Computed values

Formula & Space group & System & Theory & Remark & N$_{p}$↑ − N$_{p}$↓ in the atom's PAW sphere [electrons] \\
\hline
α-quartz SiO2 & P3221 & Hf on Si's site next to a vacancy of O, charge +1, spin 1/2, about C1 symmetry, nucleus: O with 1 Si at 1.63 Å and 1 Hf at 1.88 Å, 4.57 Å from the atom with the most spin & HSE06 & this charge is never the stable one & 0.011 \\
rutile O$_{2}$Sn & - & Al-on-Sn substitution, charge 0, spin 1/2, about C2v symmetry, nucleus: O with 1 Al at 1.95 Å and 2 Sn at 2.06 to 2.07 Å, 2.74 Å from the atom with the most spin, mean of 4 alike & HSE06 & - & 0.024 \\
β-N$_{4}$Si$_{3}$ & P6$_{3}$/m & N-site vacancy adjacent to a Mg-on-Si substitution, charge 0, spin 1/2, on the N site with 3 Si at a mean 1.73 Å, about Cs symmetry, nucleus: N with 3 Si at 1.69 to 1.77 Å, 4.64 Å from the atom with the most spin & HSE06 & this charge is never the stable one & 0.032 \\
monoclinic GaInO$_{4}$Zn & P2/m & In-site vacancy adjacent to a W-on-In substitution, Ga and Zn ordered in rows, charge +2, spin 1, on the In site with 6 O at a mean 2.19 Å and the In site with 6 O at a mean 2.19 Å, about C2 symmetry, nucleus: O with 2 Ga at 1.90 Å and 1 Zn at 1.99 Å, 2.85 Å from the atom with the most spin, mean of 2 alike & HSE06 & - & 0.022 \\
sapphire (Al$_{2}$O$_{3}$) & - & H interstitial defect adjacent to a Si-on-Al substitution, charge -1, spin 1/2, about C3 symmetry, nucleus: O with 3 Al at 1.78 to 1.88 Å, 2.6 Å from the atom with the most spin, mean of 3 alike & HSE06 & - & 0.031 \\
wurtzite GaN & P6$_{3}$mc & N self-interstitial adjacent to a B-on-Ga substitution, charge +2, spin 1/2, about Cs symmetry, nucleus: N with 2 N at 1.39 Å and 1 B at 1.45 Å, part of the defect and with the most spin & HSE06 & - & 0.408 \\
monoclinic HfO$_{2}$ & P2$_{1}$/c & Si-on-Hf substitution, charge -1, spin 1/2, about C1 symmetry, nucleus: O with 1 Si at 1.70 Å and 2 Hf at 2.13 Å, 1.7 Å from the atom with the most spin & HSE06 & - & 0.034 \\
beta-Ga2O3 & C2/m & N on O's site next to a vacancy of O, charge 0, spin 1/2, on the O site with 3 Ga at a mean 1.91 Å and the O site with 4 Ga at a mean 2.01 Å, about Cs symmetry, nucleus: O with 3 Ga at 1.84 to 1.94 Å, 3.48 Å from the atom with the most spin, mean of 2 alike & HSE06 & this charge is never the stable one & 0.005 \\